MnBiSbO6 in P312 by GGA-PBEsol → DOS within ~0.4 eV of E_F 0.242 states/eV per atom, spin polarization around the Fermi energy 48.25 %, highest spin magnetic moment among all atomic sites 2.830 Bohr magnetons
ordered BaZn0.5Cd0.5Sn in C2/m by DFT-LDA → DOS within ~0.4 eV of E_F 0.339 states/eV per atom
Mg3Sc6HfTi2 in Cmmm by HISS+SOC → DOS within ~0.4 eV of E_F 0.637 states/eV per atom, mixing enthalpy with respect to P4/mmm MgSc2Hf and P4/mmm MgSc2Ti 8.484 meV/atom
RhNiZn2 in I4/mmm by DFT-LDA → DOS within ~0.4 eV of E_F 0.445 states/eV per atom
AlB2-type NbB2 in P6/mmm by DFT-LDA → DOS within ~0.4 eV of E_F 0.351 states/eV per atom
Sr5CaAg4In2 in C2/m by r2SCAN+SOC → DOS within ~0.4 eV of E_F 0.580 states/eV per atom
Ca2NiPd in Immm by HISS → DOS within ~0.4 eV of E_F 0.326 states/eV per atom
Sr2CoPdN in P4/mmm by DFT-LDA → DOS within ~0.4 eV of E_F 0.476 states/eV per atom